SnNb2O6 in R3m by r2SCAN → highest polar LO phonon frequency 936 1/cm
TlSbO3 in P-31c, #163 by r2SCAN and r2SCAN+rVV10 → highest polar LO phonon frequency 663 1/cm
CsBiO2 in C2/c by r2SCAN → highest polar LO phonon frequency 595 1/cm
monazite-type CaSO4 by r2SCAN → highest polar LO phonon frequency 1254 1/cm
LiTi2(PO4)3 in R-3c by r2SCAN → highest polar LO phonon frequency 1254 1/cm
P2TeS6 in R3, #146 by r2SCAN and r2SCAN+rVV10 → highest polar LO phonon frequency 596 1/cm
Mn3Sb2O4I4 in Cmce by r2SCAN+U+rVV10 and HSE06 → highest polar LO phonon frequency 682 1/cm
ZnCu2O4 in I41/amd, #141 by r2SCAN → highest polar LO phonon frequency 707 1/cm